mBEEF gives NiRu (space group Pm-3m, cubic) a mean density of states in a window of roughly ±0.2 eV centred on EF of 1.000 states/eV per atom and a Fermi velocity averaged over the Fermi surface of 5.102 10⁵ m/s. DFT-r2SCAN predicts that MnCo4Al5 (space group P4/mmm, tetragonal) (+1.5% axial strain along [100] at fixed cross-section) (remark: doubtful) has a mean density of states in a window of roughly ±0.2 eV centred on EF of 0.338 states/eV per atom, a spin polarization near the Fermi level of -1.27 % and a maximum site-projected spin moment of 2.644 μ_B.